Computed values

Compound & Symmetry & System & Functional & Remark & Result \\
\hline
zirconium dioxide & P4$_{2}$/nmc & Y on the Zr site (YZr) & DD-RSH-CAM & this charge state isn't settled & nearest-neighbour distance d$_{NN}$ of Y (neighbour: O), charge +1 2.16 angstrom; magnitude of the Y displacement from its lattice site for defect charge +1 0.08 angstrom; nearest-neighbour distance d$_{NN}$ of Y (neighbour: O), charge -1 2.22 angstrom; magnitude of the Y displacement from its lattice site for defect charge -1 0.00 angstrom \\
ordered Hf$_{0.5}$Zr$_{0.5}$O$_{2}$ & P2$_{1}$ & Y on the Zr site (YZr), atomically ordered alloy & DFT (r2SCAN) & - & nearest-neighbour distance d$_{NN}$ of Y (neighbour: O), charge +1 2.15 angstrom; magnitude of the Y displacement from its lattice site for defect charge +1 0.12 angstrom; nearest-neighbour distance d$_{NN}$ of Y (neighbour: O), charge 0 2.16 angstrom; magnitude of the Y displacement from its lattice site for defect charge 0 0.04 angstrom \\
tetragonal BTO & P4mm & Y on the Ti site (YTi) & DFT (r2SCAN) & the perfect host is probably unstable at 0 K & nearest-neighbour distance d$_{NN}$ of Y (neighbour: O), charge 0 2.16 angstrom; magnitude of the Y displacement from its lattice site for defect charge 0 0.08 angstrom; nearest-neighbour distance d$_{NN}$ of Y (neighbour: O), charge -1 2.16 angstrom; magnitude of the Y displacement from its lattice site for defect charge -1 0.08 angstrom \\
wurtzite zinc oxide & P6$_{3}$mc & Y on the Zn site (YZn) & hybrid DFT (HSE06) & - & nearest-neighbour distance d$_{NN}$ of Y (neighbour: O), charge +1 2.11 angstrom; magnitude of the Y displacement from its lattice site for defect charge +1 0.06 angstrom \\